DFT results

Formula  Space group  Case  Theory  Remark  Result
amorphous SiO2 surface with 4.1 OH groups per nm²  -  band of the antisymmetric Si-O stretch of O bonded to two Si (the higher in wavenumber of 2 such; one mode per cell) at the reacting site after the step O-H* + O-SiCl3* → (O)2SiCl2* + HCl (earlier: SiCl4 binds at O-H and loses Cl as HCl), 1.5 nm² cell  r2SCAN+rVV10  one small patch, and a learned potential made the glass; the product may have lower forms  avg. bond length (stretching bonds) 1.626 Å; bond-parallel Cartesian force constant k∥ between the two bonded atoms 25.7 eV/Å²; fraction of the band's vibrational character from the assigned motion 77 %
GaN (wurtzite), Sc content 25% of cation sites  -  (0001) film at 0% biaxial strain, one quasi-random Ga36Sc12N48 cell  r2SCAN+rVV10  this method missed its lab check  ordinary component of the high-frequency dielectric tensor, E ⊥ c 5.67; high-frequency dielectric constant parallel to the c axis 5.83
isolated neutral C–Cl diatomic system  -  lowest electronic state found, relative to the separate atoms  scalar-relativistic MP2  not checked against measurements  pair potential V(r) at r = 1.4 Å -3.054 eV
diamond cubic Si  Fd-3m  substitutional chlorine (Cl_{Si}), net spin 0 μB at charge +1 and 1 μB at charge 0  DD-r2SCAN  the spin is unsure; may be a broken-symmetry spin state; such values missed their lab check  lattice relaxation energy in charge state +1, starting from the relaxed structure of charge state 0 0.18 eV; S (q = +1, from the q = 0 geometry) 9.9; ħΩ (charge +1, +1/0 configuration coordinate) 18 meV; lattice relaxation energy in charge state 0, starting from the relaxed structure of charge state +1 0.15 eV; S (q = 0, from the q = +1 geometry) 8.0; ħΩ (charge 0, +1/0 configuration coordinate) 18 meV
bare TiN(100)  -  TiCl4 adsorbed on a full inhibitor layer of aniline (bound by aniline → C6H6N* + ½ H2; 4.5 per nm²), 1.78 nm² cell, gas at 10 Pa  transition-state theory on r2SCAN+rVV10  not checked against measurements; its electronic state is in doubt; the adsorbed precursor has a lower state, perhaps behind a barrier; with estimated vibrations  log10(θ) at adsorption-desorption equilibrium for the intact molecule, 250 °C, reactions ignored -8.9
Ag_3/TaC(100) (clean surface)  -  lowest form found, unreacted with the surface  r2SCAN+rVV10  this method missed its lab check  energy gain per atom on clustering of isolated adatoms (positive if clustering is favourable) 0.44 eV; E_detach (one atom to an isolated adatom) 0.79 eV; formation energy per metal atom (reference: bulk metal) 0.91 eV; E_bind per atom, free-atom reference (positive = stable) 2.26 eV
YRuGa3  Pm-3m  r2SCAN structure  r2SCAN with spin–orbit coupling  -  ⟨vF⟩ 4.88 ×10⁵ m/s
the 180° domain wall on (010) in polar orthorhombic (Pca21) Hf0.875Ti0.125O2  -  with the tetragonal pattern kept and the polar layers in register, one random arrangement of 216 sites  r2SCAN+rVV10  -  monodomain lattice parameter a 5.212 Å; lattice constant b (of a single domain) 4.979 Å; c-axis lattice constant of the single-domain state 5.015 Å
gas-phase formation of SiCl3OCH(CH3)2 and HCl from SiCl4 and CH3CH(CH3)OH by protonolysis  -  -  transition-state theory with Eckart tunneling on r2SCAN-D4//ωB97X-D3(BJ)  the same calculation in ωB97M-V missed its lab check on rates; part of the path wasn't followed, so the barrier may be higher  log₁₀ of the rate coefficient in cm³ molecule⁻¹ s⁻¹ at 100 °C in the high-pressure limit -22.2; log₁₀ of the rate coefficient in cm³ molecule⁻¹ s⁻¹ at 200 °C in the high-pressure limit -20.7; log₁₀ of the rate coefficient in cm³ molecule⁻¹ s⁻¹ at 300 °C in the high-pressure limit -19.7; log₁₀ of the rate coefficient in cm³ molecule⁻¹ s⁻¹ at 400 °C in the high-pressure limit -19.0
Σ83 (735)[11-2] symmetric tilt grain boundary in rock-salt MgO  -  -  hybrid DFT (HSE06)  not checked against measurements  W_sep 2.20 J/m^2
Hf0.5Zr0.5O2 in the tetragonal P42/nmc structure with La replacing 6.25% of the cations, charge-balanced by vacancies on 1.56% of the O sites  -  clamped to the polar phase's (001) plane at -1% biaxial strain, in its own lowest orientation, one quasi-random Hf15Zr15La2O63 cell  r2SCAN+rVV10  -  mean Bader net atomic charge on lanthanum 2.14 e; mean Bader net atomic charge on hafnium 2.73 e; mean Bader net atomic charge on zirconium 2.69 e; mean Bader net atomic charge on oxygen -1.36 e
ordered Hf0.5Zr0.5O2  Pc  defect pair of a hydrogen interstitial defect and an oxygen monovacancy (H_{i}–V_{O}), polar orthorhombic phase, Hf and Zr in alternate (001) planes, charge -2, spin 1/2, on the O site with 1 Hf and 2 Zr at a mean 2.11 Å, about C1 symmetry, nucleus: Hf with 7 O at 2.05 to 2.24 Å, 3.55 Å from the atom with the most spin  DD-PBE0 on HSE06 geometries  hardly checked against measurements for such a metal; the isotropic part lacks core polarization  ¹⁷⁷Hf isotropic hyperfine parameter a_iso 10.4 MHz; ¹⁷⁷Hf dipolar HFC A_dip (A∥ = A_iso + 2A_dip) 0.21 MHz